According to r2SCAN+U, KVMo₂O₈ [C2/c] has a magnetic moment on the vanadium atom of 1.48 Bohr magnetons and a magnetic moment on the molybdenum atom of 0.04 Bohr magnetons. According to DFT-r2SCAN, Y₂Ni₃CuSn₄ [P4̄m2] has a reflectivity (450 nm) of 42 %, a reflectivity (550 nm) of 43 %, a reflectivity (633 nm) of 43 % and a reflectivity (650 nm) of 45 %.